Calculated properties

crystal  space group  system  method  remark  result
Ti$_{2}$TaFe  P4/mmm, No. 123  -  PBEsol  -  DOS within ~0.2 eV of E$_{F}$ 0.809 states/eV per atom; mean magnitude of the group velocity on the Fermi surface 3.545 10⁵ m/s; Hill-averaged shear modulus G$_{H}$ 66.19 GPa; VRH-averaged elastic modulus E 176.7 GPa; elastic stiffness constant C$_{11}$ 319.8 GPa; elastic stiffness constant C$_{12}$ 97.74 GPa
LiNiH3  Pm-3m  O substituting for H, 1 in 24  BEEF-vdW  -  DOS within ~0.4 eV of E$_{F}$ 0.167 states/eV per atom
PtSbSe  P2$_{1}$3, No. 198  In atom occupying a Sb lattice site, 1 out of 16  PET-OMAD-S (machine-learned potential)  -  substitution energy E$_{sub}$ -0.64 eV
Ti$_{2}$V$_{2}$Cu  Fmmm, No. 69  -  BEEF-vdW  -  DOS within ~0.4 eV of E$_{F}$ 1.258 states/eV per atom
Ti4SnTe8  R-3m  Sb substituting for Te (4-fold site), 1 in 16  r2SCAN+D3(BJ)-ATM  -  calculated HOMO-LUMO energy gap ΔE$_{HL}$ 0.000 eV
CsRbCa2Bi2  P4mm  -  r2SCAN  -  cell length a 5.495 angstrom; lattice parameter c 8.826 angstrom
MnCoPt$_{2}$Pd$_{2}$Ni$_{10}$  I4/mmm, No. 139  -  PBEsol  -  formation energy per atom -0.01 eV per atom
W4C3  R-3m  neutral C interstitial, 28-atom cell  MS-B86bl  -  DOS within ~0.4 eV of E$_{F}$ 0.462 states/eV per atom
NiAgZn4  -  (100) film, about 13 Å thick ({001} on the underlying tetragonal axes)  optPBE-vdW  -  DOS within ~0.2 eV of E$_{F}$ 0.321 states/eV per atom
Sr$_{2}$In$_{2}$Al  C2/m, No. 12  neutral Sr interstitial, supercell size: 30 atoms, reference: pure elements  SOGGA11  doubtful: it includes the strain energy of another functional's geometry  ΔE$_{f}$ 2.60 eV
CaMgGe  P4/nmm  -  evGW0@r2SCAN  -  calculated energy band gap 0.64 eV
Ca$_{2}$Zn$_{4}$Ga$_{3}$Si  P$\bar{4}$m2, No. 115  Ag atom occupying a Zn lattice site (site 3 of 3), 1 out of 12  r2SCAN+SOC  doubtful: it includes the strain energy of another functional's geometry  substitution energy E$_{sub}$ 0.26 eV
Ag7AuAl2Sb  Cm  -  r2SCAN  -  Debye temperature from elastic constants 206.6 K
AgFeF$_{4}$  Cmcm, No. 63  Sn atom occupying a Fe lattice site, 1 out of 6  LDA  not the ground state  net spin magnetic moment per cell 24 μ_B; largest local magnetic moment (spin contribution) 4.220 μ_B
Cr$_{3}$Co$_{5}$  Cmmm, No. 65  -  PBEsol+SOC  -  DOS within ~0.4 eV of E$_{F}$ 1.595 states/eV per atom; largest local magnetic moment (spin contribution) 0.009 μ_B
Cd3ZnS4  P-4m2  Hg substituting for Cd (site 2 of 2), 1 in 12  TASK  -  calculated maximum gap around the Fermi energy 2.496 eV; calculated HOMO-LUMO energy gap ΔE$_{HL}$ 2.496 eV